intermetallic La2Cu2In in P4/mbm, #127 by r2SCAN+rVV10 -> elongation of the equilibrium shape 1, flatness of the equilibrium shape 1.06, share of the equilibrium shape on its main form of face 36 %, mean surface energy of the equilibrium shape 1.142 J/m², formation energy of a 5 nm particle -0.151 eV per atom, sphericity of the equilibrium shape 0.96
magnesium indium nitride MgIn2N2 in R-3m, #166, Na(i) by the study of a defect (r2SCAN, against HSE06's band edges) -> defect's formation energy in mid-gap, under the growth that favours it 3.37 eV, interstitial's formation energy in mid-gap, from its element 2.54 eV
Sr3Sn2O7 in Cmc21 by DFT (r2SCAN) -> density 5.96 g/cm³, cohesive energy 5.23 eV/atom
As4Be8Ge7P12Pb in P1, #1 by r2SCANh -> energy of formation -0.29 eV per atom